[r²SCAN+rVV10] vanadium pentoxide (V₂O₅) (P1, #1), without spin polarization: formation energy from the elements = -2.45 eV/atom [observed: V2O5 (Pmmn): formation enthalpy = -373 kcal/mol, or -2.31 eV/atom (298 K)]